Relaxed structures from a DFT study of Be on C's site next to a vacancy of C in C (Fd-3m)

They can include metastable forms and reference structures, such as a clean host or a free molecule. Learned potentials proposed many of the starting structures, and made any amorphous part.

A periodic cell (BeC214, charge -3, net moment 1 μB), relaxed in HSE06:
215
Lattice="0 0 10.6793 0 -10.6793 0 10.6793 0 0" pbc="T T T"
C 0.446 -10.237 0.437
C 4.004 -10.238 0.444
C 7.567 -10.241 0.445
C 2.212 -8.469 0.417
C 5.798 -8.472 0.449
C 9.346 -8.454 0.439
C 4.007 -6.756 0.434
C 0.452 -6.69 0.43
C 7.562 -6.677 0.447
C 2.141 -4.886 0.436
C 9.348 -4.899 0.449
C 7.557 -3.121 0.449
C 2.223 -1.339 0.446
C 5.78 -1.344 0.448
C 9.338 -1.333 0.445
C 5.759 -4.911 0.461
C 0.428 -3.101 0.451
C 3.989 -3.139 0.461
C 1.342 -7.595 1.246
C 6.685 -9.355 1.332
C 3.113 -9.342 1.326
C 10.24 -9.342 1.331
C 4.9 -7.585 1.319
C 8.46 -7.563 1.333
C 6.665 -5.79 1.34
C 10.252 -5.787 1.336
C 1.312 -3.996 1.326
C 8.452 -4.007 1.337
C 3.109 -2.233 1.34
C 6.671 -2.229 1.341
C 10.223 -2.215 1.333
C 4.894 -0.45 1.335
C 1.335 -0.443 1.332
C 8.454 -0.445 1.334
C 4.865 -4.032 1.368
Be 2.823 -6.041 1.591
C 2.229 -10.228 2.218
C 5.792 -10.242 2.225
C 9.348 -10.231 2.218
C 4.015 -8.456 2.222
C 7.57 -8.454 2.223
C 0.482 -8.426 2.189
C 5.775 -6.676 2.226
C 9.359 -6.67 2.22
C 0.453 -4.88 2.24
C 7.562 -4.897 2.227
C 2.223 -3.12 2.229
C 5.78 -3.119 2.228
C 9.336 -3.106 2.228
C 0.444 -1.331 2.224
C 4.003 -1.338 2.226
C 7.563 -1.334 2.225
C 4.007 -4.884 2.306
C 4.905 -9.354 3.109
C 1.348 -9.324 3.097
C 8.464 -9.338 3.11
C 3.193 -7.595 3.146
C 6.675 -7.562 3.112
C 10.267 -7.546 3.096
C 4.9 -5.769 3.136
C 8.46 -5.783 3.113
C 1.342 -5.697 3.146
C 3.127 -3.992 3.142
C 6.675 -4.006 3.121
C 10.225 -3.991 3.111
C 1.336 -2.223 3.114
C 4.894 -2.224 3.122
C 8.451 -2.219 3.115
C 3.116 -0.443 3.113
C 6.679 -0.446 3.115
C 10.238 -0.437 3.111
C 0.454 -10.22 3.994
C 4.009 -10.234 4.003
C 7.57 -10.23 4.002
C 5.788 -8.453 4.004
C 2.244 -8.429 3.979
C 9.363 -8.442 3.992
C 4.015 -6.672 4.007
C 7.57 -6.673 4.004
C 0.482 -6.639 3.976
C 2.213 -4.867 4.019
C 5.798 -4.899 4.022
C 9.346 -4.889 4.004
C 0.444 -3.107 4.008
C 4 -3.098 4.023
C 7.564 -3.113 4.007
C 2.226 -1.33 4.005
C 5.786 -1.333 4.006
C 9.346 -1.328 4.003
C 3.118 -9.34 4.891
C 6.679 -9.342 4.892
C 10.243 -9.335 4.885
C 4.905 -7.559 4.904
C 8.464 -7.56 4.888
C 1.348 -7.547 4.875
C 3.113 -5.776 4.892
C 6.685 -5.782 4.905
C 10.24 -5.781 4.892
C 1.34 -3.983 4.914
C 4.896 -4.002 4.903
C 8.455 -4.003 4.897
C 3.117 -2.213 4.907
C 6.674 -2.224 4.898
C 10.235 -2.218 4.894
C 1.337 -0.437 4.889
C 4.896 -0.444 4.896
C 8.457 -0.44 4.893
C 2.228 -10.23 5.78
C 5.787 -10.233 5.783
C 9.349 -10.229 5.779
C 4.009 -8.452 5.784
C 7.57 -8.452 5.78
C 0.454 -8.444 5.77
C 2.229 -6.668 5.778
C 5.792 -6.674 5.792
C 9.348 -6.668 5.781
C 0.446 -4.887 5.787
C 4.004 -4.894 5.788
C 7.568 -4.894 5.791
C 2.222 -3.101 5.798
C 5.784 -3.115 5.791
C 9.344 -3.112 5.785
C 0.446 -1.328 5.782
C 4.004 -1.33 5.791
C 7.565 -1.333 5.785
C 1.337 -9.339 6.666
C 4.896 -9.346 6.673
C 8.457 -9.342 6.67
C 3.116 -7.562 6.672
C 6.679 -7.565 6.675
C 10.238 -7.561 6.666
C 1.335 -5.782 6.673
C 4.894 -5.785 6.68
C 8.454 -5.784 6.675
C 3.113 -4.003 6.681
C 6.672 -4.006 6.681
C 10.232 -4.003 6.676
C 1.334 -2.218 6.679
C 4.893 -2.227 6.681
C 8.453 -2.224 6.676
C 3.115 -0.445 6.674
C 6.675 -0.446 6.675
C 10.235 -0.441 6.67
C 0.445 -10.232 7.558
C 4.004 -10.241 7.56
C 7.565 -10.235 7.563
C 2.226 -8.455 7.559
C 5.786 -8.456 7.563
C 9.346 -8.453 7.558
C 0.444 -6.673 7.56
C 4.004 -6.676 7.567
C 7.563 -6.675 7.564
C 2.223 -4.896 7.568
C 5.78 -4.898 7.574
C 9.338 -4.895 7.562
C 0.442 -3.113 7.565
C 4.001 -3.12 7.574
C 7.561 -3.116 7.569
C 2.223 -1.335 7.565
C 5.783 -1.339 7.568
C 9.343 -1.334 7.563
C 3.117 -9.357 8.442
C 10.234 -9.344 8.448
C 8.451 -7.565 8.448
C 10.223 -5.783 8.445
C 1.334 -0.45 8.447
C 6.674 -9.347 8.454
C 1.336 -7.564 8.452
C 4.894 -7.572 8.453
C 3.109 -5.79 8.462
C 6.671 -5.791 8.459
C 1.328 -4.006 8.455
C 4.884 -4.016 8.47
C 8.448 -4.007 8.458
C 3.109 -2.229 8.459
C 6.669 -2.23 8.46
C 10.231 -2.226 8.455
C 4.893 -0.452 8.456
C 8.453 -0.446 8.454
C 2.222 -10.248 9.33
C 5.784 -10.241 9.344
C 9.344 -10.235 9.341
C 0.444 -8.458 9.336
C 4 -8.473 9.328
C 7.564 -8.457 9.342
C 2.223 -6.679 9.349
C 5.78 -6.678 9.349
C 9.335 -6.678 9.335
C 0.428 -4.901 9.331
C 2.221 -3.12 9.35
C 9.338 -3.117 9.346
C 0.442 -1.336 9.342
C 4.001 -1.344 9.349
C 7.561 -1.339 9.346
C 3.989 -4.911 9.368
C 7.557 -4.899 9.351
C 5.776 -3.124 9.354
C 1.34 -9.364 10.212
C 4.896 -9.353 10.231
C 8.455 -9.347 10.232
C 3.127 -7.592 10.221
C 6.675 -7.571 10.236
C 10.224 -7.561 10.22
C 1.312 -5.776 10.225
C 8.452 -5.787 10.236
C 6.659 -4.017 10.246
C 10.228 -4.004 10.234
C 1.328 -2.225 10.236
C 4.884 -2.241 10.245
C 8.448 -2.229 10.236
C 3.113 -0.451 10.233
C 6.672 -0.452 10.235
C 10.232 -0.446 10.232
C 4.865 -5.818 10.261
C 3.084 -4.032 10.261

A periodic cell (BeC214, charge -1, net moment 1 μB), relaxed in HSE06:
215
Lattice="0 0 10.6793 0 -10.6793 0 10.6793 0 0" pbc="T T T"
C 0.448 -10.234 0.441
C 4.008 -10.24 0.442
C 7.57 -10.241 0.444
C 2.236 -8.46 0.429
C 5.803 -8.476 0.445
C 9.347 -8.453 0.442
C 4.021 -6.759 0.429
C 0.453 -6.667 0.439
C 7.563 -6.677 0.445
C 2.15 -4.874 0.445
C 9.343 -4.895 0.446
C 0.43 -3.102 0.449
C 7.557 -3.12 0.447
C 2.224 -1.337 0.446
C 5.782 -1.343 0.447
C 9.34 -1.333 0.445
C 5.764 -4.911 0.457
C 3.992 -3.132 0.457
C 6.687 -9.356 1.331
C 3.121 -9.348 1.329
C 10.242 -9.339 1.328
C 1.335 -7.588 1.266
C 4.913 -7.594 1.316
C 8.457 -7.563 1.334
C 6.668 -5.79 1.338
C 10.239 -5.78 1.336
C 1.315 -3.993 1.334
C 8.45 -4.005 1.337
C 3.11 -2.23 1.339
C 6.67 -2.23 1.338
C 10.225 -2.216 1.335
C 4.896 -0.451 1.335
C 1.336 -0.444 1.333
C 8.457 -0.445 1.333
C 4.868 -4.028 1.356
Be 2.89 -6.087 1.56
C 2.23 -10.231 2.22
C 5.792 -10.242 2.223
C 9.35 -10.229 2.222
C 4.02 -8.46 2.213
C 7.569 -8.456 2.223
C 0.477 -8.427 2.211
C 5.78 -6.681 2.222
C 9.35 -6.67 2.222
C 0.436 -4.876 2.229
C 7.561 -4.897 2.226
C 2.22 -3.114 2.23
C 5.779 -3.12 2.229
C 9.335 -3.106 2.226
C 0.444 -1.33 2.225
C 4.004 -1.337 2.226
C 7.564 -1.335 2.226
C 4.005 -4.874 2.3
C 4.905 -9.355 3.113
C 1.347 -9.331 3.102
C 8.461 -9.34 3.112
C 3.183 -7.588 3.114
C 6.676 -7.564 3.112
C 10.251 -7.55 3.104
C 4.898 -5.781 3.128
C 8.455 -5.783 3.114
C 3.116 -3.993 3.135
C 6.673 -4.006 3.119
C 10.219 -3.989 3.117
C 1.333 -2.221 3.116
C 4.893 -2.225 3.12
C 8.451 -2.22 3.116
C 3.116 -0.444 3.113
C 6.678 -0.447 3.115
C 10.238 -0.438 3.113
C 1.281 -5.689 3.169
C 0.452 -10.223 3.998
C 4.009 -10.234 4.002
C 7.569 -10.232 4.003
C 5.788 -8.455 4.003
C 2.238 -8.427 3.973
C 9.356 -8.447 3.997
C 0.459 -6.653 3.991
C 4.011 -6.667 3.996
C 7.567 -6.674 4.004
C 2.22 -4.876 4.014
C 5.794 -4.897 4.016
C 9.34 -4.889 4.006
C 0.441 -3.107 4.008
C 4.001 -3.102 4.02
C 7.563 -3.113 4.007
C 2.225 -1.33 4.006
C 5.786 -1.335 4.006
C 9.345 -1.329 4.004
C 3.121 -9.339 4.887
C 6.678 -9.344 4.893
C 10.241 -9.338 4.888
C 4.901 -7.565 4.898
C 8.46 -7.562 4.891
C 1.345 -7.55 4.878
C 3.113 -5.78 4.89
C 6.68 -5.784 4.901
C 10.231 -5.778 4.898
C 1.333 -3.989 4.91
C 4.895 -4.003 4.9
C 8.451 -4.002 4.898
C 3.115 -2.216 4.904
C 6.673 -2.225 4.897
C 10.233 -2.218 4.896
C 1.337 -0.438 4.891
C 4.896 -0.445 4.896
C 8.456 -0.442 4.894
C 2.227 -10.229 5.778
C 5.787 -10.235 5.783
C 9.348 -10.23 5.781
C 4.008 -8.453 5.782
C 7.569 -8.454 5.781
C 0.452 -8.447 5.773
C 2.228 -6.67 5.779
C 5.788 -6.674 5.788
C 9.345 -6.671 5.784
C 0.443 -4.889 5.789
C 4.003 -4.895 5.786
C 7.565 -4.895 5.79
C 2.223 -3.106 5.794
C 5.783 -3.116 5.79
C 9.343 -3.112 5.786
C 0.445 -1.329 5.784
C 4.005 -1.333 5.789
C 7.565 -1.334 5.785
C 1.337 -9.34 6.667
C 4.897 -9.347 6.672
C 8.457 -9.344 6.672
C 3.116 -7.563 6.671
C 6.678 -7.566 6.674
C 10.238 -7.562 6.669
C 1.335 -5.783 6.674
C 4.893 -5.786 6.677
C 8.453 -5.784 6.676
C 3.113 -4.005 6.679
C 6.671 -4.006 6.68
C 10.231 -4.002 6.677
C 1.333 -2.22 6.678
C 4.893 -2.228 6.679
C 8.453 -2.224 6.676
C 3.116 -0.445 6.672
C 6.675 -0.447 6.675
C 10.235 -0.442 6.673
C 0.446 -10.232 7.56
C 4.005 -10.241 7.559
C 7.566 -10.236 7.563
C 2.227 -8.456 7.56
C 5.787 -8.457 7.562
C 9.347 -8.454 7.56
C 0.445 -6.674 7.562
C 4.004 -6.677 7.566
C 7.564 -6.675 7.564
C 2.224 -4.897 7.568
C 5.78 -4.898 7.571
C 9.339 -4.895 7.564
C 0.443 -3.113 7.566
C 4.002 -3.12 7.572
C 7.561 -3.117 7.568
C 2.224 -1.335 7.565
C 5.784 -1.339 7.566
C 9.344 -1.334 7.564
C 3.118 -9.356 8.442
C 10.228 -5.784 8.449
C 6.676 -9.348 8.453
C 10.236 -9.344 8.45
C 1.337 -7.564 8.453
C 4.896 -7.572 8.451
C 8.455 -7.566 8.451
C 3.112 -5.79 8.461
C 6.672 -5.791 8.457
C 1.331 -4.006 8.456
C 4.886 -4.015 8.467
C 8.449 -4.006 8.458
C 3.111 -2.23 8.458
C 6.67 -2.23 8.458
C 10.232 -2.225 8.456
C 4.895 -0.452 8.454
C 1.334 -0.447 8.451
C 8.454 -0.447 8.454
C 2.227 -10.242 9.337
C 5.786 -10.242 9.342
C 9.346 -10.235 9.342
C 0.447 -8.455 9.341
C 4.005 -8.476 9.325
C 7.567 -8.457 9.342
C 2.227 -6.681 9.348
C 5.783 -6.68 9.346
C 9.341 -6.674 9.34
C 0.434 -4.897 9.335
C 7.558 -4.898 9.349
C 9.339 -3.116 9.346
C 0.443 -1.335 9.343
C 4.003 -1.343 9.347
C 7.562 -1.339 9.345
C 3.993 -4.911 9.365
C 2.22 -3.12 9.35
C 5.777 -3.123 9.351
C 1.337 -9.355 10.223
C 4.9 -9.355 10.229
C 8.457 -9.347 10.232
C 3.134 -7.594 10.215
C 6.678 -7.572 10.233
C 10.23 -7.565 10.228
C 1.322 -5.781 10.231
C 8.452 -5.786 10.235
C 6.661 -4.015 10.243
C 10.229 -4.003 10.234
C 1.33 -2.225 10.236
C 4.887 -2.238 10.242
C 8.449 -2.228 10.236
C 3.115 -0.451 10.233
C 6.675 -0.452 10.234
C 10.233 -0.446 10.233
C 4.875 -5.815 10.254
C 3.094 -4.028 10.261

A periodic cell (BeC214), relaxed in HSE06:
215
Lattice="0 0 10.6793 0 -10.6793 0 10.6793 0 0" pbc="T T T"
C 0.446 -10.234 0.44
C 4.006 -10.237 0.443
C 7.567 -10.238 0.443
C 2.229 -8.46 0.428
C 5.797 -8.466 0.442
C 9.345 -8.453 0.44
C 4.024 -6.751 0.426
C 0.439 -6.671 0.428
C 7.564 -6.676 0.445
C 2.149 -4.876 0.426
C 9.342 -4.893 0.443
C 0.433 -3.103 0.442
C 7.558 -3.118 0.446
C 2.224 -1.336 0.445
C 5.781 -1.341 0.446
C 9.341 -1.333 0.443
C 5.77 -4.907 0.457
C 3.993 -3.13 0.457
C 6.682 -9.351 1.334
C 3.119 -9.344 1.33
C 10.239 -9.34 1.326
C 1.317 -7.583 1.257
C 4.902 -7.58 1.337
C 8.457 -7.563 1.332
C 6.671 -5.788 1.338
C 10.235 -5.781 1.33
C 1.32 -3.998 1.337
C 8.451 -4.004 1.335
C 3.111 -2.229 1.338
C 6.67 -2.229 1.336
C 10.228 -2.218 1.334
C 1.336 -0.443 1.332
C 4.896 -0.449 1.335
C 8.456 -0.444 1.333
C 4.87 -4.03 1.35
Be 2.671 -6.229 1.779
C 2.23 -10.229 2.22
C 5.792 -10.241 2.224
C 9.35 -10.229 2.221
C 4.021 -8.46 2.221
C 7.569 -8.455 2.223
C 0.471 -8.429 2.208
C 5.786 -6.678 2.228
C 9.35 -6.67 2.22
C 0.439 -4.879 2.221
C 7.564 -4.895 2.225
C 2.222 -3.114 2.228
C 5.781 -3.119 2.231
C 9.339 -3.108 2.224
C 0.445 -1.33 2.223
C 4.005 -1.336 2.225
C 7.565 -1.335 2.225
C 4.024 -4.876 2.301
C 4.908 -9.355 3.116
C 1.348 -9.328 3.101
C 8.462 -9.34 3.111
C 3.192 -7.583 3.132
C 6.679 -7.565 3.115
C 10.251 -7.551 3.101
C 4.902 -5.787 3.129
C 8.457 -5.783 3.113
C 1.317 -5.708 3.132
C 3.112 -3.998 3.129
C 6.676 -4.005 3.118
C 10.224 -3.992 3.116
C 1.335 -2.221 3.115
C 4.895 -2.224 3.118
C 8.454 -2.22 3.115
C 3.117 -0.443 3.113
C 6.68 -0.446 3.115
C 10.239 -0.438 3.111
C 0.453 -10.222 3.996
C 4.01 -10.234 4.003
C 7.57 -10.232 4.003
C 5.791 -8.456 4.006
C 2.242 -8.429 3.978
C 9.357 -8.447 3.996
C 0.471 -6.658 3.978
C 4.021 -6.671 4.01
C 7.569 -6.674 4.004
C 2.229 -4.879 4.01
C 5.797 -4.892 4.016
C 9.345 -4.89 4.003
C 0.444 -3.109 4.006
C 4.007 -3.103 4.016
C 7.566 -3.112 4.006
C 2.226 -1.33 4.004
C 5.788 -1.334 4.006
C 9.347 -1.329 4.003
C 3.123 -9.34 4.889
C 6.681 -9.344 4.894
C 10.242 -9.337 4.887
C 1.349 -7.551 4.878
C 4.908 -7.566 4.905
C 8.462 -7.562 4.89
C 3.119 -5.781 4.894
C 6.682 -5.784 4.9
C 10.239 -5.777 4.889
C 1.334 -3.992 4.905
C 4.897 -4.002 4.899
C 8.454 -4.002 4.896
C 3.115 -2.218 4.9
C 6.676 -2.224 4.896
C 10.235 -2.219 4.894
C 1.338 -0.438 4.89
C 4.898 -0.445 4.896
C 8.458 -0.442 4.893
C 2.228 -10.229 5.779
C 5.788 -10.234 5.784
C 9.349 -10.23 5.78
C 4.01 -8.453 5.784
C 7.57 -8.453 5.782
C 0.453 -8.447 5.772
C 2.23 -6.67 5.779
C 5.792 -6.674 5.79
C 9.35 -6.672 5.779
C 0.446 -4.89 5.784
C 4.006 -4.893 5.787
C 7.567 -4.893 5.788
C 2.226 -3.108 5.79
C 5.786 -3.114 5.789
C 9.345 -3.112 5.784
C 0.446 -1.329 5.782
C 4.006 -1.333 5.788
C 7.566 -1.333 5.784
C 1.338 -9.34 6.667
C 4.898 -9.346 6.674
C 8.458 -9.343 6.671
C 3.117 -7.563 6.672
C 6.68 -7.565 6.675
C 10.239 -7.562 6.667
C 1.336 -5.783 6.672
C 4.896 -5.785 6.678
C 8.456 -5.783 6.673
C 3.115 -4.004 6.678
C 6.673 -4.005 6.679
C 10.233 -4.002 6.674
C 1.335 -2.22 6.675
C 4.895 -2.226 6.679
C 8.454 -2.224 6.675
C 3.117 -0.444 6.673
C 6.676 -0.446 6.675
C 10.236 -0.442 6.671
C 0.446 -10.232 7.558
C 4.006 -10.238 7.562
C 7.566 -10.235 7.562
C 2.226 -8.455 7.559
C 5.788 -8.456 7.563
C 9.347 -8.453 7.558
C 0.445 -6.674 7.559
C 4.005 -6.676 7.565
C 7.565 -6.675 7.564
C 2.224 -4.895 7.565
C 5.781 -4.897 7.57
C 9.341 -4.893 7.562
C 0.443 -3.112 7.563
C 4.003 -3.118 7.57
C 7.562 -3.115 7.566
C 2.224 -1.335 7.564
C 5.785 -1.337 7.566
C 9.344 -1.333 7.562
C 3.115 -9.351 8.447
C 10.235 -9.344 8.448
C 8.454 -7.565 8.449
C 10.228 -5.784 8.447
C 1.335 -0.446 8.449
C 6.676 -9.347 8.453
C 1.335 -7.565 8.45
C 4.895 -7.568 8.453
C 3.111 -5.788 8.458
C 6.67 -5.787 8.458
C 1.331 -4.005 8.453
C 4.888 -4.012 8.465
C 8.45 -4.005 8.455
C 3.113 -2.229 8.458
C 6.671 -2.228 8.457
C 10.232 -2.224 8.453
C 4.895 -0.45 8.455
C 8.454 -0.446 8.453
C 2.226 -10.241 9.337
C 5.786 -10.239 9.343
C 9.345 -10.234 9.341
C 0.444 -8.456 9.338
C 4.007 -8.466 9.332
C 7.566 -8.456 9.341
C 2.222 -6.678 9.343
C 5.781 -6.682 9.348
C 9.339 -6.674 9.337
C 0.433 -4.892 9.332
C 7.558 -4.897 9.347
C 2.218 -3.119 9.348
C 9.34 -3.114 9.343
C 0.443 -1.334 9.341
C 4.003 -1.341 9.347
C 7.562 -1.337 9.344
C 3.993 -4.907 9.359
C 5.779 -3.121 9.35
C 1.334 -9.355 10.221
C 4.897 -9.349 10.231
C 8.454 -9.346 10.231
C 3.112 -7.58 10.227
C 6.676 -7.568 10.234
C 10.224 -7.566 10.221
C 1.32 -5.787 10.227
C 8.451 -5.785 10.233
C 6.664 -4.012 10.241
C 10.23 -4.002 10.231
C 1.331 -2.224 10.234
C 4.888 -2.236 10.241
C 8.45 -2.226 10.234
C 3.115 -0.449 10.233
C 6.673 -0.45 10.234
C 10.233 -0.445 10.231
C 4.87 -5.8 10.259
C 3.099 -4.03 10.259

A periodic cell (BeC214, charge +1, net moment 1 μB), relaxed in HSE06:
215
Lattice="0 0 10.6793 0 -10.6793 0 10.6793 0 0" pbc="T T T"
C 0.444 -10.237 0.44
C 4.007 -10.249 0.429
C 7.565 -10.236 0.444
C 2.224 -8.46 0.438
C 5.78 -8.461 0.447
C 9.342 -8.454 0.443
C 0.433 -6.668 0.431
C 7.559 -6.677 0.449
C 2.216 -4.89 0.44
C 9.339 -4.894 0.444
C 0.441 -3.113 0.442
C 4.004 -3.12 0.447
C 7.562 -3.117 0.445
C 2.226 -1.343 0.437
C 5.786 -1.34 0.444
C 9.343 -1.335 0.443
C 3.995 -6.684 0.452
C 5.78 -4.9 0.45
C 3.112 -9.366 1.319
C 10.23 -9.35 1.326
C 6.672 -9.347 1.336
C 1.331 -7.569 1.327
C 8.452 -7.566 1.336
C 3.108 -5.798 1.348
C 6.663 -5.792 1.342
C 10.23 -5.783 1.333
C 1.332 -4.003 1.334
C 4.89 -4.013 1.34
C 8.449 -4.007 1.336
C 3.114 -2.229 1.333
C 6.673 -2.229 1.335
C 10.231 -2.227 1.332
C 1.33 -0.461 1.321
C 4.895 -0.45 1.332
C 8.454 -0.447 1.333
C 4.867 -7.578 1.355
C 2.232 -10.246 2.206
C 5.789 -10.244 2.222
C 9.346 -10.233 2.223
C 4.008 -8.523 2.194
C 7.562 -8.456 2.226
C 0.454 -8.448 2.22
C 5.767 -6.686 2.236
C 9.345 -6.675 2.225
C 2.146 -6.615 2.165
C 0.433 -4.881 2.218
C 3.995 -4.902 2.235
C 7.559 -4.899 2.227
C 2.224 -3.115 2.225
C 5.782 -3.12 2.227
C 9.34 -3.114 2.223
C 0.445 -1.337 2.22
C 4.006 -1.34 2.223
C 7.565 -1.338 2.224
C 1.326 -9.384 3.042
C 4.89 -9.351 3.117
C 8.456 -9.343 3.114
C 6.668 -7.567 3.117
C 10.241 -7.564 3.114
C 1.331 -5.777 3.119
C 4.867 -5.806 3.128
C 8.452 -5.786 3.116
C 3.112 -4.006 3.118
C 6.67 -4.009 3.117
C 10.229 -4 3.116
C 1.334 -2.226 3.113
C 4.895 -2.229 3.115
C 8.454 -2.224 3.114
C 3.115 -0.453 3.11
C 6.678 -0.448 3.115
C 10.238 -0.444 3.106
Be 2.732 -7.944 3.494
C 0.474 -10.212 3.993
C 4.002 -10.236 3.996
C 7.567 -10.234 4.004
C 5.778 -8.455 4.006
C 9.351 -8.452 4.002
C 0.454 -6.671 3.998
C 7.562 -6.676 4.006
C 2.224 -4.888 4.01
C 5.78 -4.897 4.011
C 9.342 -4.893 4.004
C 0.443 -3.112 4.005
C 4.005 -3.115 4.006
C 7.564 -3.116 4.005
C 2.227 -1.335 4.001
C 5.788 -1.339 4.003
C 9.349 -1.331 4.003
C 4.008 -6.644 4.073
C 6.674 -9.344 4.894
C 10.251 -9.333 4.883
C 4.89 -7.567 4.901
C 8.456 -7.564 4.893
C 1.326 -7.492 4.934
C 3.112 -5.769 4.916
C 6.672 -5.786 4.897
C 10.23 -5.776 4.9
C 1.333 -4 4.896
C 4.895 -4.003 4.899
C 8.454 -4.003 4.896
C 3.116 -2.226 4.894
C 6.678 -2.226 4.897
C 10.236 -2.22 4.893
C 4.905 -0.458 4.905
C 1.344 -0.44 4.885
C 8.46 -0.441 4.892
C 3.197 -9.416 4.966
C 2.227 -10.219 5.769
C 5.788 -10.236 5.786
C 9.355 -10.228 5.778
C 7.567 -8.454 5.784
C 0.474 -8.443 5.762
C 4.002 -8.446 5.786
C 2.232 -6.656 5.796
C 5.789 -6.672 5.794
C 9.346 -6.673 5.783
C 0.444 -4.89 5.787
C 4.007 -4.879 5.799
C 7.565 -4.894 5.786
C 2.225 -3.111 5.786
C 5.788 -3.114 5.787
C 9.345 -3.111 5.784
C 0.449 -1.328 5.78
C 4.007 -1.338 5.786
C 7.569 -1.333 5.784
C 4.905 -9.355 6.688
C 1.344 -9.335 6.67
C 8.46 -9.342 6.67
C 3.115 -7.56 6.682
C 6.678 -7.565 6.678
C 10.238 -7.556 6.674
C 1.33 -5.771 6.691
C 4.895 -5.782 6.68
C 8.454 -5.783 6.676
C 3.114 -3.997 6.683
C 6.675 -4.005 6.677
C 10.233 -4 6.676
C 1.336 -2.221 6.672
C 4.898 -2.228 6.679
C 8.456 -2.223 6.674
C 3.127 -0.453 6.682
C 6.68 -0.447 6.676
C 10.239 -0.44 6.669
C 0.449 -10.23 7.557
C 4.007 -10.236 7.567
C 7.569 -10.234 7.562
C 2.227 -8.451 7.565
C 5.788 -8.453 7.568
C 9.349 -8.453 7.56
C 0.445 -6.67 7.567
C 4.007 -6.673 7.569
C 7.565 -6.674 7.567
C 2.226 -4.887 7.572
C 5.786 -4.894 7.569
C 9.343 -4.893 7.565
C 0.444 -3.111 7.563
C 4.006 -3.113 7.57
C 7.565 -3.114 7.565
C 2.224 -1.334 7.563
C 5.787 -1.336 7.565
C 9.347 -1.332 7.561
C 10.236 -9.343 8.45
C 3.116 -9.344 8.455
C 6.678 -9.347 8.455
C 1.334 -7.563 8.455
C 4.895 -7.565 8.458
C 8.454 -7.564 8.454
C 3.114 -5.783 8.458
C 6.673 -5.785 8.458
C 10.231 -5.782 8.456
C 1.333 -4 8.456
C 4.895 -4.006 8.459
C 8.453 -4.005 8.456
C 3.117 -2.226 8.455
C 6.676 -2.227 8.456
C 10.234 -2.223 8.452
C 1.336 -0.443 8.45
C 4.898 -0.449 8.457
C 8.456 -0.445 8.452
C 2.225 -10.236 9.341
C 5.788 -10.237 9.343
C 9.345 -10.234 9.341
C 0.443 -8.455 9.341
C 4.005 -8.456 9.344
C 7.564 -8.455 9.345
C 2.224 -6.675 9.345
C 5.782 -6.677 9.349
C 9.34 -6.673 9.343
C 0.441 -4.892 9.343
C 4.004 -4.897 9.349
C 7.562 -4.895 9.347
C 2.223 -3.114 9.344
C 5.785 -3.117 9.347
C 9.343 -3.114 9.343
C 0.444 -1.334 9.34
C 4.006 -1.34 9.342
C 7.565 -1.336 9.343
C 1.333 -9.346 10.23
C 4.895 -9.349 10.232
C 8.454 -9.346 10.232
C 3.112 -7.568 10.235
C 6.67 -7.567 10.239
C 10.229 -7.566 10.229
C 1.332 -5.784 10.232
C 4.89 -5.79 10.242
C 8.449 -5.786 10.236
C 3.114 -4.006 10.236
C 6.672 -4.008 10.238
C 10.231 -4.005 10.234
C 1.333 -2.227 10.23
C 4.895 -2.23 10.236
C 8.453 -2.226 10.234
C 3.114 -0.453 10.226
C 6.675 -0.448 10.234
C 10.233 -0.446 10.23
